DFT results

| crystal | space group | case | method | remark | specific surface energy [J/m^2] | measured |
|---|---|---|---|---|---|---|
| CaAuSb | P63mc | (11-20) slab, film 7.0 angstroms in thickness | PBEsol | - | 0.81 | - |
| TaTi2Si3 | P2/m | (100) slab, film 5.6 angstroms in thickness | r2SCAN+SOC | - | 1.76 | - |
| Pd2Au2Cu | C2/m | (110) surface, 7.1 Å film | PBEsol | - | 1.70 | - |
| Mg2YPd4Al | R-3m | (11-20) slab, film 9.0 angstroms in thickness | HISS | doubtful: it includes the strain energy of another functional's geometry | 1.13 | - |
| FeGeOS | P212121 | (010) slab, film 7.2 angstroms in thickness | r2SCAN | doubtful: it includes the strain energy of another functional's geometry | 0.38 | - |
| baddeleyite TiO2 | - | (010) slab, film 7.3 angstroms in thickness | LDA | doubtful: it includes the strain energy of another functional's geometry | 2.34 | TiO2 (rutile, P42/mnm): mean surface energy = 2.2 J/m² (anhydrous surface) |
| Sc4Au2AgGa | R-3m | (11-20) slab, film 7.1 angstroms in thickness | PBEsol | - | 1.27 | - |
| Nb2W3Mo4 | P-3m1 | (11-20) slab, film 8.9 angstroms in thickness | r2SCAN+SOC | doubtful: it includes the strain energy of another functional's geometry | 3.08 | - |
| ZrMo4 | I4/m | (100) slab, film 3.6 angstroms in thickness | SG4 | doubtful: it includes the strain energy of another functional's geometry | 2.97 | - |
| Sr2CoWO6 | I4/m | (100) slab, film 11.0 angstroms in thickness | PBEsol | not the ground state | 1.11 | - |
| ScAg2Zn | P4mm | (110) slab, film 11.7 angstroms in thickness | PBEsol | - | 1.09 | - |
| La2S3 | C2/m | (010) slab, film 12.6 angstroms in thickness | PBEsol | - | 0.42 | - |
| Y2ScZn | P4mm | (110) slab, film 4.8 angstroms in thickness | r2SCAN+SOC | doubtful: it includes the strain energy of another functional's geometry | 1.02 | - |
| GaAl2N3 | I-4m2 | (100) slab, film 6.3 angstroms in thickness | HISS | doubtful: it includes the strain energy of another functional's geometry | 2.37 | - |
| ScZrTiAl | P4/nmm | (100) slab, film 10.4 angstroms in thickness | MACE-MPA-0 (machine-learned potential) | - | 1.45 | - |
| Ni3Au2CuSn6 | P-31m | (11-20) surface, 10.6 Å film | MACE-MPA-0 (machine-learned potential) | - | 0.72 | - |
| Ta8Ru | I4/mmm | (110) slab, film 20.7 angstroms in thickness | r2SCAN | - | 2.74 | - |
| L12-ordered Fe3Pt | - | (311) slab, film 6.6 angstroms in thickness | PET-OMat-S (machine-learned potential) | - | 2.21 | - |
| SrNiAs2 | Cmcm | (100) surface, 8.7 Å film | MACE-MPA-0 (machine-learned potential) | - | 0.89 | - |
| BaInSb | Pnma | (100) surface, 8.2 Å film | PET-OMAD-S (machine-learned potential) | - | 0.65 | - |
| Al | P4132 | (001) slab, film 6.9 angstroms in thickness | mBEEF | doubtful: it includes the strain energy of another functional's geometry | 0.92 | Al (Fm-3m): mean surface energy = 1.1 J/m² (300 K, approximate) |
| La6RhCo2 | P-31m | (11-20) surface, 3.5 Å film | AM05 | doubtful: it includes the strain energy of another functional's geometry | 1.05 | - |
| TiPo | P63/mmc | (10-10) slab, film 6.4 angstroms in thickness | rev-vdW-DF2 | doubtful: it includes the strain energy of another functional's geometry | 0.29 | - |
| LaPt2Ga | P63/mmc | (10-10) slab, film 15.2 angstroms in thickness | r2SCAN | - | 1.62 | - |
| CoCu2 | I4/mmm | (001) slab, film 22.0 angstroms in thickness | PBEsol | - | 1.81 | - |
| GaInAs2 | Pmc21 | (110) slab, film 3.6 angstroms in thickness | PBEsol | - | 0.46 | - |
| InGaAl2P2Sb2 | Cm | (010) slab, film 8.3 angstroms in thickness | PBEsol | - | 0.47 | - |
| MnCo3 | R-3m | (0001) surface, 9.9 Å film | MEAM (force field) | - | 1.76 | - |
| VRh | P4/mmm | (110) slab, film 3.8 angstroms in thickness | SevenNet-0 (machine-learned potential) | - | 2.28 | - |
| TaPd8 | I4/mmm | (100) slab, film 8.2 angstroms in thickness | r2SCAN | - | 1.96 | - |
| IrInO4 | P2/c | (001) slab, film 7.9 angstroms in thickness | LDA (VWN) | doubtful: it includes the strain energy of another functional's geometry | 1.61 | - |
| Cs2GeBr6 | Fm-3m | (110) slab, film 15.1 angstroms in thickness | PBEsol+D3 | doubtful: it includes the strain energy of another functional's geometry | 0.23 | - |